Calculated properties

magnesium indium gallium oxide (Mg2In3GaO8) in No. 166, (11-20) plane strained biaxially by -1.2% / PBEsol / static dielectric constant ε0: 10
titanium niobium nitride (TiNbN2) in No. 51 / PBEsol / DOS near EF (about ±0.2 eV): 0.469 states/eV per atom / G_Hill: 174.1 GPa / isotropic Young's modulus in the Voigt–Reuss–Hill (VRH) scheme: 441.8 GPa / Hill-averaged Poisson ratio: 0.269 / polycrystalline P-wave velocity: 8.816 km/s / transverse sound velocity vt of the polycrystalline aggregate: 4.957 km/s
BaScAgSe3 in Cmcm / PBEsol / bulk modulus B0: 53 GPa
indium gallium aluminum phosphide (In2GaAlP4) in No. 156, under 8 GPa pressure / PBEsol+SOC / volume per atom: 21 A^3/atom